Simulation summary

formula & case & method & remark & result \\
\hline
bare Cu2O(111) & top Cu atom (originally bonded to 1 O) carrying 1 Cl and 1 TMEDA (the surface has 1 H on its O atoms; TMEDA = tetramethylethylenediamine), 1.24 nm² cell & r2SCAN+rVV10 & another spin state is close in energy; its electronic state is in doubt & Bader charge of the Cu atom 0.51 e; total Bader charge of the ligands -0.40 e; displacement of the Cu atom away from the surface 1.97 Å; number of surface bonds retained by the Cu atom 0 \\
(110)-oriented CuCl surface & top Cu atom (originally bonded to 3 Cl) carrying 1 HCOO (the surface has 1 Cl fewer), 1.60 nm² cell & r2SCAN+rVV10 & the whole slab distorted, so it may not be the real surface & Bader charge of the Cu atom 0.65 e; total Bader charge of the ligands -0.67 e; displacement of the Cu atom away from the surface -0.01 Å; minimum Cu-surface bond length 2.16 Å; number of surface bonds retained by the Cu atom 2 \\
tetragonal BaTiO$_3$ & Cu$_\text{Ti}$ & DFT (r2SCAN) & the perfect host is probably unstable at 0 K & net atomic charge of Cu from Bader analysis, defect charge state 0 1.43 e \\